DFT results

GaNaFr₂Cl₅F [I4mm, no. 107] was studied in r2SCAN (remark: doubtful: the cell and its end members may not have kept one structure), where its formation energy referenced to the Fm-3m phases of Fr₂NaGaF₆ and Fr₂NaGaCl₆ equals 18.07 meV/atom.